First-principles data

## NbIr in Pmma, #51, Ta on the Nb site (site 1 of 2), 1 in every 12 substituted
GGA-PBEsol results
energy of substitution: -0.12 eV

## GeCu₂O₄ in C2/c, #15, Au on the Cu site, 1 in every 8 substituted
r2SCAN meta-GGA results
energy of substitution: 2.56 eV

## Rb₂KCoH₆ in Fm3̄m, #225, Sr on the Rb site, 1 in every 8 substituted
HSE06 hybrid DFT results
remark: doubtful: it includes the strain energy of another functional's geometry
energy of substitution: 0.52 eV

## MgTiTa₂O₈ in C2, #5, Al on the Ti site, 1 in every 4 substituted
PET-OMat-S+D3(BJ) (machine-learned potential) results
energy of substitution: 1.53 eV